Al3Hf (I4/mmm), 0.2 at.% excess Hf, D022 structure | RPBE + transition-state theory with r2SCAN vibrations (remark: the same calculation in r2SCAN missed its lab check on diffusion in compounds; a lower path may exist) | Arrhenius activation energy at 300 °C of the net-transport (not tracer) diffusivity of whole formula units (in the basal plane): 2.59 eV | log10 of the net-transport (not tracer) diffusivity of whole formula units in cm²/s at 100 °C (in the basal plane): -38.2 | log10 of the net-transport (not tracer) diffusivity of whole formula units in cm²/s at 300 °C (in the basal plane): -26.1 | log10 of the net-transport (not tracer) diffusivity of whole formula units in cm²/s at 400 °C (in the basal plane): -22.7
Al6Re (Cmcm), 0.2 at.% excess Al | PBEsol + transition-state theory with r2SCAN vibrations (remark: the same calculation in r2SCAN missed its lab check on diffusion in compounds; a lower path may exist; may depend on the cell's size) | Arrhenius activation energy at 300 °C of the net-transport (not tracer) diffusivity of whole formula units (along c): 3.82 eV | log10 of the net-transport (not tracer) diffusivity of whole formula units in cm²/s at 100 °C (along c): -53.4 | log10 of the net-transport (not tracer) diffusivity of whole formula units in cm²/s at 300 °C (along c): -35.3 | log10 of the net-transport (not tracer) diffusivity of whole formula units in cm²/s at 400 °C (along c): -30.3